First-principles data

We ran r2SCAN+rVV10 on polar orthorhombic (Pca21) HfO2 with Si on 6.25% of the cation sites (clamped to the polar phase's (001) plane at 0% biaxial strain, in its own lowest orientation, one quasi-random Hf30Si2O64 cell) (remark: not checked against measurements) and found that its shortest edge length of the pseudo-cubic unit cell is 4.988 angstrom, its intermediate pseudocubic lattice parameter is 5.017 angstrom and its longest pseudocubic lattice parameter is 5.270 angstrom.
When Y-doped tetragonal (P42/nmc) HfO2 with Y on 6.25% of cation sites and compensating vacancies on 1.56% of O sites (polar-phase (111) in-plane lattice, ε_∥ = 0%, this phase in its lowest-energy epitaxial orientation, single quasirandom Hf30Y2O63 supercell) is calculated with DFT (PBEsol) (remark: not checked against measurements; the tetragonal cell is distorted, and is tetragonal only on average), the shortest edge length of the pseudo-cubic unit cell is 5.069 angstrom, the intermediate pseudocubic lattice parameter is 5.075 angstrom and the longest pseudocubic lattice parameter is 5.161 angstrom.
We ran r2SCAN meta-GGA on antipolar orthorhombic Pbca HfO2 with a strontium cation fraction of 3.12% and a compensating oxygen-vacancy concentration of 1.56% of O sites (polar-phase (111) in-plane lattice, ε_∥ = -2%, this phase in its lowest-energy epitaxial orientation, single quasirandom Hf31SrO63 supercell) (remark: not checked against measurements) and found that its shortest edge length of the pseudo-cubic unit cell is 4.984 angstrom, its intermediate pseudocubic lattice parameter is 5.056 angstrom and its longest pseudocubic lattice parameter is 5.208 angstrom.
We ran DFT (PBEsol) on tetragonal (P42/nmc) ZrO2 with La on 3.12% of the cation sites and Cl on 1.56% of the anion sites (stress-free, one quasi-random Zr31LaO63Cl cell) (remark: not checked against measurements; the tetragonal cell is distorted, and is tetragonal only on average) and found that its shortest edge length of the pseudo-cubic unit cell is 5.113 angstrom, its intermediate pseudocubic lattice parameter is 5.124 angstrom and its longest pseudocubic lattice parameter is 5.250 angstrom.
When m-Hf0.5Zr0.5O2 (P21/c) (polar-phase (011) in-plane lattice, ε_∥ = 0%, this phase in its lowest-energy epitaxial orientation, single quasirandom Hf16Zr16O64 supercell) is calculated with DFT (PBEsol) (remark: not checked against measurements), the shortest edge length of the pseudo-cubic unit cell is 5.094 angstrom, the intermediate pseudocubic lattice parameter is 5.242 angstrom and the longest pseudocubic lattice parameter is 5.394 angstrom.
We ran DFT (PBEsol) on monoclinic (P21/c) HfO2 with Nd on 6.25% of the cation sites and compensating vacancies on 1.56% of the O sites (clamped to the polar phase's (111) plane at +2% biaxial strain, in its own lowest orientation, one quasi-random Hf30Nd2O63 cell) (remark: not checked against measurements) and found that its shortest edge length of the pseudo-cubic unit cell is 4.963 angstrom, its intermediate pseudocubic lattice parameter is 5.124 angstrom and its longest pseudocubic lattice parameter is 5.321 angstrom.
When tetragonal (P42/nmc) HfO2 with Al on 6.25% of the cation sites and compensating vacancies on 1.56% of the O sites, with the dopants filling adjacent cation planes in turn, normal to the polar phase's b axis (stress-free, Hf30Al2O63 cell) is calculated with r2SCAN+rVV10 (remark: not checked against measurements), the shortest edge length of the pseudo-cubic unit cell is 5.043 angstrom, the intermediate pseudocubic lattice parameter is 5.051 angstrom and the longest pseudocubic lattice parameter is 5.156 angstrom.
We ran r2SCAN+rVV10 on P42/nmc HfO2 containing 1.56% uncompensated V_O per O site (pseudomorphic to the polar phase's (001) plane biaxially strained by 0%, adopting its own minimum-energy orientation, Hf32O63 cell) (remark: not checked against measurements) and found that its shortest edge length of the pseudo-cubic unit cell is 5.017 angstrom, its intermediate pseudocubic lattice parameter is 5.042 angstrom and its longest pseudocubic lattice parameter is 5.230 angstrom.
We ran DFT (PBEsol) on Y-Ta co-doped Pbcn Hf0.5Zr0.5O2 (3.12 cat.% Y, 3.12 cat.% Ta) (0 GPa, Hf15Zr15YTaO64 quasirandom supercell, single configuration) (remark: not checked against measurements) and found that its shortest edge length of the pseudo-cubic unit cell is 4.950 angstrom, its intermediate pseudocubic lattice parameter is 5.202 angstrom and its longest pseudocubic lattice parameter is 5.697 angstrom.
We ran r2SCAN meta-GGA on t-phase ZrO2 (space group P42/nmc) (film constrained in plane to the (101) net of the polar phase, biaxially strained by +2%, in its own energetically favored orientation) (remark: not checked against measurements) and found that its shortest edge length of the pseudo-cubic unit cell is 5.087 angstrom, its intermediate pseudocubic lattice parameter is 5.173 angstrom and its longest pseudocubic lattice parameter is 5.250 angstrom.
We ran r2SCAN+rVV10 on Hf0.5Zr0.5O2 (polar orthorhombic Pca2₁) doped with Gd on 6.25% of the cation sublattice and charge-balanced by vacancies on 1.56% of O sites (polar-phase (001) in-plane lattice, ε_∥ = -3%, this phase in its lowest-energy epitaxial orientation, single quasirandom Hf15Zr15Gd2O63 supercell) (remark: not checked against measurements) and found that its shortest edge length of the pseudo-cubic unit cell is 4.906 angstrom, its intermediate pseudocubic lattice parameter is 5.111 angstrom and its longest pseudocubic lattice parameter is 5.329 angstrom.
When the nonpolar orthorhombic Pbcn polymorph of Hf0.5Zr0.5O2 in which Gd occupies 6.25% of the metal positions and F occupies 3.12% of the anion positions (0 GPa, Hf15Zr15Gd2O62F2 quasirandom supercell, single configuration) is calculated with r2SCAN+rVV10 (remark: not checked against measurements), the shortest edge length of the pseudo-cubic unit cell is 5.012 angstrom, the intermediate pseudocubic lattice parameter is 5.205 angstrom and the longest pseudocubic lattice parameter is 5.666 angstrom.
When monoclinic HfO2, space group P21/c, doped with barium (3.12% of cation sites) and containing 1.56% compensating oxygen vacancies (polar-phase (111) in-plane lattice, ε_∥ = +3%, this phase in its lowest-energy epitaxial orientation, single quasirandom Hf31BaO63 supercell) is calculated with r2SCAN+rVV10 (remark: not checked against measurements), the shortest edge length of the pseudo-cubic unit cell is 4.972 angstrom, the intermediate pseudocubic lattice parameter is 5.148 angstrom and the longest pseudocubic lattice parameter is 5.329 angstrom.
We ran r2SCAN+rVV10 on tetragonal (P42/nmc) Hf0.5Zr0.5O2 co-doped with 3.12 at.% Al and 3.12 at.% Ta (cation basis) (0 GPa, Hf15Zr15AlTaO64 quasirandom supercell, single configuration) (remark: not checked against measurements) and found that its shortest edge length of the pseudo-cubic unit cell is 5.055 angstrom, its intermediate pseudocubic lattice parameter is 5.057 angstrom and its longest pseudocubic lattice parameter is 5.197 angstrom.
We ran DFT-LDA on Y-doped tetragonal (P42/nmc) Hf0.5Zr0.5O2 with Y on 6.25% of cation sites and compensating vacancies on 1.56% of O sites (polar-phase (111) in-plane lattice, ε_∥ = +3%, this phase in its lowest-energy epitaxial orientation, single quasirandom Hf15Zr15Y2O63 supercell) (remark: not checked against measurements; the tetragonal cell is distorted, and is tetragonal only on average) and found that its shortest edge length of the pseudo-cubic unit cell is 5.084 angstrom, its intermediate pseudocubic lattice parameter is 5.090 angstrom and its longest pseudocubic lattice parameter is 5.188 angstrom.
When Al-doped tetragonal (P42/nmc) HfO2 with Al on 12.5% of cation sites and compensating vacancies on 3.12% of O sites (polar-phase (001) in-plane lattice, ε_∥ = +2%, this phase in its lowest-energy epitaxial orientation, single quasirandom Hf28Al4O62 supercell) is calculated with DFT (PBEsol) (remark: not checked against measurements; the tetragonal cell is distorted, and is tetragonal only on average), the shortest edge length of the pseudo-cubic unit cell is 4.963 angstrom, the intermediate pseudocubic lattice parameter is 5.076 angstrom and the longest pseudocubic lattice parameter is 5.348 angstrom.